CaSn$_{2}$I$_{6}$ [R$\bar{3}$m] was studied in DD-RSH-CAM with spin-orbit coupling, where its theoretical band gap equals 2.8 eV. Within r²SCAN+U, MnVO(PO$_{4}$) [C2/c] is found to have a volume of 11 Å³ per atom. Within r²SCAN+U, MgMn3CrO8 [Cm] (remark: the magnetic order is undecided) is found to have a magnetic moment of 0.0 μB per atom. Pb$_{2}$MgF$_{6}$ [P$\bar{3}$m1] was studied in r²SCAN+rVV10, where its volume equals 13 Å³ per atom. Within GW (G0W0@r²SCAN), cesium stannate [Cmcm] (start: r²SCAN) is found to have a theoretical band gap of 4.9 eV. NaMg3InTe5 [P21] was studied in r²SCAN+rVV10, where its density equals 4.02 g/cm³, its energy above competing phases equals 22 meV/atom and its cohesive energy equals 3.06 eV/atom. Within DFT (r2SCAN), Nb$_{2}$Co$_{4}$AlSi [P4/mmm] is found to have a largest atomic moment of 1.32 μB, a magnetisation of 0.57 T, a size of the spin polarisation at Fermi level of 89 % and a lead of parallel spins over the best other order of 162 meV per magnetic atom. Within r²SCAN+rVV10, AgTaCl$_{8}$ [P2/c] is found to have a magnetic moment of 0.0 μB per atom. Ba$_{3}$TiTc$_{2}$O$_{9}$ [P6$_{3}$/mmc] was studied in DFT (r2SCAN), where its density equals 6.60 g/cm³, its energy above competing phases equals 1 meV/atom and its cohesive energy equals 6.00 eV/atom. SiAsH [R-3] was studied in DFT (r2SCAN), where its magnetic moment equals 0.0 μB per atom. Within r²SCAN+rVV10, MnNb$_{2}$S$_{4}$ [Cc] is found to have a spin polarisation of a current along its best direction of 0.0 %, a largest altermagnetic splitting of 0.00 eV, a mean altermagnetic splitting of 0.000 eV and a lead of the best altermagnetic order over the best other of -0.7 meV per magnetic atom. NaV2O4 [C2/c] was studied in r²SCAN+U (remark: the magnetic order is undecided), where its magnetic moment equals 0.4 μB per atom.